Simulation summary

r2SCAN and r2SCAN+rVV10 predicts that MgCaBaP₂ (space group Cmc2₁) (remark: signs depend on the cell's orientation) has a purely electronic Pockels coefficient r33 of 2.52 pm/V, a purely electronic Pockels coefficient r42 of -0.06 pm/V, a purely electronic Pockels coefficient r23 of -0.06 pm/V, a purely electronic Pockels coefficient r13 of 0.29 pm/V and a purely electronic Pockels coefficient r51 of 0.30 pm/V.

r2SCAN meta-GGA gives YAgS2 (space group P3m1) (remark: signs depend on the cell's orientation) a purely electronic Pockels coefficient r22 of 0.87 pm/V, a purely electronic Pockels coefficient r51 of -0.15 pm/V, a purely electronic Pockels coefficient r13 of -0.15 pm/V and a purely electronic Pockels coefficient r33 of -0.56 pm/V.